First-principles data

r²SCAN+rVV10 gives an O vacancy at the 180° domain wall on (110) in polar orthorhombic (Pca2₁) Hf₀.₅Zr₀.₅O₂ (with the tetragonal pattern reversed and the polar layers in register, cations ordered in planes that alternate along c, charge +2, defect at (0.25, 0.75, 0.25) of the non-polar parent's cell, 3-fold O site, one defect per 74 Å² of wall) (remark: not checked against measurements; uncorrected for its images' field, which can attract the wall) a binding energy between defect and domain wall, E_b > 0 for attraction of 0.818 eV and a defect energy offset between the two domains, magnitude of 0.000 eV.
PBEsol on r²SCAN+rVV10 geometries predicts that As on the N site at the 180° domain boundary on the (101̄0) plane in wurtzite GaN (IDB* zigzag inversion boundary, net charge 0 on the defect, defect density on the wall 1 per 99 Å²) (remark: not checked against measurements) has a binding energy between defect and domain wall, E_b > 0 for attraction of 0.022 eV and a defect energy offset between the two domains, magnitude of 0.000 eV.
PBEsol on r²SCAN+rVV10 geometries predicts that a vacancy of O at the head-to-tail 90° domain wall on (101) in tetragonal PbTiO3 (DW area 89 Å² per defect, defect charge state +2, frac. coords. (0.5, 0.5, 0) in the nonpolar parent cell) (remark: not checked against measurements; the periodic cell distorts the wall's potential step; uncorrected for its images' field, which can attract the wall) has a binding energy between defect and domain wall, E_b > 0 for attraction of 0.147 eV and a defect energy offset between the two domains, magnitude of 0.265 eV.
r²SCAN on r²SCAN+rVV10 geometries predicts that a proton bound to O at the 180° domain wall on (11-20) in R3c LiTaO3 (the Y wall, charge +1, defect at (0.625, 0.875, 0.25) of the non-polar parent's rhombohedral cell, one defect per 81 Å² of wall) (remark: not checked against measurements; the defect changes its form as the wall passes; uncorrected for its images' field, which can attract the wall) has a binding energy between defect and domain wall, E_b > 0 for attraction of 0.123 eV and a defect energy offset between the two domains, magnitude of 0.007 eV.
r²SCAN+rVV10 predicts that Mg on the Zn site at the 180° domain boundary on the (213̄0) plane in wurtzite ZnO (IDB*-type boundary kinked every 2½ cells, advancing by displacement of its kinks, defect in the 0 charge state, 89 Å² of wall per defect) (remark: not checked against measurements) has a binding energy between defect and domain wall, E_b > 0 for attraction of 0.018 eV and a defect energy offset between the two domains, magnitude of 0.000 eV.
PBEsol on r²SCAN+rVV10 geometries gives substitutional silicon at the Zr site in the 180° polarization domain wall lying on (010) in Pca2_1 ZrO₂ (no sign change of the tetragonal X_2⁻ mode, polar layers in register, net charge 0, defect at fractional position (0, 0, 0) of the nonpolar parent, wall area 54 Å² per defect) (remark: not checked against measurements; the defect partly reverses its neighbours; the wall slides freely from some places; the wall is held partway through a step, so it depends on the defects' spacing) a binding energy between defect and domain wall, E_b > 0 for attraction of 0.830 eV.
HSE06 on r²SCAN+rVV10 geometries predicts that substitutional Y on the Hf site with a paired O vacancy at the 180° domain boundary on the (100) plane in polar Pca2₁ Hf₀.₅Zr₀.₅O₂ (tetragonal pattern preserved, polar layers aligned, layered cation ordering along c, charge state +1, defect at (0, 0, 0) and (0.25, -0.25, -0.25) in the nonpolar parent cell, 3-fold coordinated O site, one defect per 51 Å² of wall area) (remark: not checked against measurements; the wall slides freely from some places; the fixed cell favours places midway through a step; the wall is held partway through a step, so it depends on the defects' spacing; uncorrected for its images' field, which can attract the wall) has a binding energy between defect and domain wall, E_b > 0 for attraction of 0.481 eV.
r²SCAN on r²SCAN+rVV10 geometries gives substitutional silicon at the Hf site in the 180° polarization domain wall lying on (110) in Pca2_1 HfO₂ (with the tetragonal pattern reversed and the polar layers in register, charge 0, defect at (0, 0, 0) of the non-polar parent's cell, one defect per 73 Å² of wall) (remark: not checked against measurements; the wall is held partway through a step, so it depends on the defects' spacing) a binding energy between defect and domain wall, E_b > 0 for attraction of 0.421 eV.
r²SCAN+rVV10 predicts that C on the N site at the 180° domain boundary on the (101̄0) plane in wurtzite AlN (IDB* zigzag inversion boundary, net charge -1 on the defect, defect density on the wall 1 per 185 Å²) (remark: not checked against measurements; uncorrected for its images' field, which can attract the wall) has a binding energy between defect and domain wall, E_b > 0 for attraction of 0.033 eV and a defect energy offset between the two domains, magnitude of 0.000 eV.
LDA on r²SCAN+rVV10 geometries gives Zr on the Ga site at the 180° domain boundary on the (213̄0) plane in wurtzite GaN (IDB*-type boundary kinked every 2½ cells, advancing by displacement of its kinks, defect in the +1 charge state, 87 Å² of wall per defect) (remark: not checked against measurements; uncorrected for its images' field, which can attract the wall) a binding energy between defect and domain wall, E_b > 0 for attraction of 0.169 eV and a defect energy offset between the two domains, magnitude of 0.000 eV.
HSE06 on r²SCAN+rVV10 geometries predicts that a substitutional B–Sc pair on Ga sites at the 180° (101̄0) domain wall of wurtzite GaN ((10-10) IDB*, defect charge q = 0, sites (0.333, 0.667, 0) and (-0.667, -0.333, 0) referred to the non-polar parent structure, wall area per defect 99 Å²) (remark: not checked against measurements) has a binding energy between defect and domain wall, E_b > 0 for attraction of 0.270 eV and a defect energy offset between the two domains, magnitude of 0.000 eV.
HSE06 on r²SCAN+rVV10 geometries predicts that two paired substitutional Sc on Al sites at the 180° domain boundary on the (213̄0) plane in wurtzite AlN (IDB* structure, kink-kink separation 2.5 cells, kink-mediated wall motion using the existing kinks, charge q = 0, defect at (0.333, 0.667, 0) + (-0.333, 0.333, 0.5) in nonpolar-parent fractional coordinates, areal density 1/(82 Å²) on the wall) (remark: not checked against measurements) has a binding energy between defect and domain wall, E_b > 0 for attraction of 0.023 eV and a defect energy offset between the two domains, magnitude of 0.000 eV.